When Cs2LiGe3As in P213 is calculated with HSE06, the computed energy gap is 2.3 eV.
When Fe14AlSi in P4/mmm is calculated with r²SCAN, the total magnetic moment per atom is 2.2 μB/atom.
We ran r²SCAN on the (0001) surface of Ra3(AsO4)2 in P-3m1 and found that its energy of adsorption of H2O is -0.75 eV.
When interstitial H (H_i) in LiMgSb in P42/mmc is calculated with r2SCAN+rVV10, the binding energy E_b of one inserted H atom is -1.55 eV, the relaxation volume of one H interstitial is 3.9 Å³ and the ΔM_tot of the cell on adding one H atom is 1 Bohr magnetons.
When LiCuZnTe2 in Cm (without spin polarization) is calculated with HSE06, the computed energy gap is 1.7 eV.
We ran r²SCAN on a neutral Sc-site vacancy (V_Sc) in ScH2I in P21/c and found that its vacancy-induced Δμ_tot is 1 Bohr magnetons.
We ran B3LYP on Cu16Zn8ThGe7S32 in Cm and found that its atomic volume is 20 Å3/atom.
When the cobalt monoboride(210) surface in Pnma (slab: large) is calculated with r²SCAN, the energy of fluorine adsorption with the regularized-restored SCAN (r²SCAN) functional is -0.69 eV.
We ran HSE06+D3 on W7S30 in P1 and found that its computed energy gap is 2.5 eV.
When Al2BiAs in I-42d is calculated with r²SCAN, the electronic contribution to the dielectric constant from r2SCAN is 11.08.
When HfTi3Ge7TcF32 in Cm is calculated with r2SCAN+rVV10, the ρ_calc is 3.97 g/cm3, the E_compound − E_competing phases is 81 meV per atom and the cohesion energy is 4.78 eV/atom.
When Rb3Zn4InF12 in Im-3m is calculated with r2SCAN+rVV10, the bulk elastic modulus is 88 GPa.
We ran HSE06 on InTaN2 in P63/mmc and found that its computed energy gap is 0.3 eV.
When the Y4Mg3Si2(100) surface in P2/m is calculated with r²SCAN, the E_surf is 1.0 J/m2.
When OsRe2I9 in P21/m is calculated with r2SCAN+rVV10, the atomic volume is 36 Å3/atom.
We ran r²SCAN on VMn2Ir3Au2 in Pmma and found that its formation energy is -0.4 eV/atom.
We ran r²SCAN on NaU2Hf4P7 in C2/m (remark: the magnetic order is undecided) and found that its total magnetic moment per atom is 0.1 μB/atom.
We ran HSE06 on Ag2ZnSiO4 in Pc and found that its computed energy gap is 2.2 eV.
We ran HSE06+D3 on Ca3Sn2GeTe6 in P-3m1 and found that its atomic volume is 30 Å3/atom.
We ran r²SCAN on the (10-14) surface of Al3ReO6 in R-3 and found that its E_surf is 1.8 J/m2.
We ran r²SCAN on Cu3Ti3O8 in R-3m and found that its ρ_calc is 4.48 g/cm3, its E_compound − E_competing phases is 152 meV per atom, its cohesion energy is 5.67 eV/atom and its DOS at the Fermi level is 0.18 per eV per atom.
We ran r²SCAN on Ni2Al5Se2 in R-3m and found that its ρ_calc is 4.08 g/cm3, its E_compound − E_competing phases is 164 meV per atom, its cohesion energy is 4.16 eV/atom and its DOS at the Fermi level is 0.27 per eV per atom.
We ran r²SCAN on cubic magnesium germanide and found that its atomic volume is 22 Å3/atom.
We ran r²SCAN on the (111) surface of Hf2ON2 in P1 and found that its E_surf is 1.5 J/m2.